Calculated properties

Calculations on the (100) surface plane of Cd2HgSSe2 in Imm2, no. 44 (slab thickness = 6.4 Å) with PBEsol yield an IP of 5.56 eV.

With r²SCAN+D3(BJ), we obtain for a sheet of Ga2SeS in P63mc (1 layer) an energy of cleavage of 0.27 J m-2.

Calculations on the (001) surface plane of Fe2As (diiron arsenide) in P4/nmm, no. 129 (slab thickness = 11.6 Å) with PBEsol yield a near-E_F spin polarization of -44.85 % and a maximum spin magnetic moment on a single atom of 2.487 μB.

Calculations on B4P3Sb in P-43m, no. 215 with PBE yield a frequency of the highest optical mode at Γ in the computed cell of 780.1 cm-1 and an alloy formation enthalpy from the F-43m parent compounds BP and BSb of 121.5 meV/atom.

Calculations on chlorine replacing sulfur (ClS) (site 3 of 3) in Mo3S3Se5W in P3m1, no. 156 (1 of 9 replaced) with r²SCAN+D3(BJ) yield an energy of substitution of 1.17 eV.

With PBE, we obtain for an isolated sheet of BN (boron nitride) a length of lattice vector a of 2.512 Å, an average distance from each atom to its closest neighbor of 1.451 Å, a vertical distance between the top and bottom atoms of 0.000 Å and an average distance from B to its 3 nearest neighbors of 1.451 Å.

Calculations on the (010) surface plane of FeB4 (iron tetraboride) in Pnnm, no. 58 (slab thickness = 5.3 Å) with WC yield a work function Φ of 5.94 eV.

Calculations on a neutral Pd-on-Ge antisite (next to 6 Pd and 3 Ti) in TiPdGe in P31m (27-atom cell, from the pure elements) with PBE+rVV10L (remark: doubtful: it includes the strain energy of another functional's geometry) yield a formation enthalpy of 1.42 eV.

Calculations on the (11-20) surface plane of CoNiSi4 in R-3m, no. 166 (slab thickness = 3.8 Å) with PBE yield a density of states within about 0.2 eV of the Fermi energy of 0.501 states/eV per atom.

Calculations on the (001) surface of Cd3SSe2 in Immm (17.7 Å film) with r²SCAN yield a work function Φ of 5.15 eV.

Calculations on the (11-20) surface plane of C2TiZr in R-3m, no. 166 (slab thickness = 4.8 Å) with PBE yield a density of states within about 0.2 eV of the Fermi energy of 0.490 states/eV per atom.

Calculations on I6K4Sn in Pbam, no. 55 with PBE0 yield a computed bandgap of 4.02 eV.